Calculated properties

formula & symmetry & functional & remark & energy of mixing from TiNb4 and TaNb4 in the I4/m structure [meV/atom] \\
\hline
tetragonal TaTi2Nb12 & I4/m, No. 87 & r2SCAN-L & doubtful: it includes the strain energy of another functional's geometry & 0.760 \\